Simulation summary

1. t-PbTiO3(001) (space group P4mm) between Ru-terminated RuAl(001) electrodes in short circuit, 17 cation planes thick, ending in PbO, CsCl-type RuAl strained to fit the film, abrupt single-domain model, at the interface that the polarization points away from: r2SCAN+rVV10 (remark: not checked against measurements; the electrode is strained by up to 8.0%) film–electrode spacing, measured from the outermost cations to the first electrode plane 2.54 Å, electrode rumpling (first atomic layer) 0.38 Å, electrode Bader charge (half nearest the interface) 2.19 e/nm², avg. Bader charge, outermost film O -1.07 e, max. height of film O above the film's terminating cation layer 0.49 Å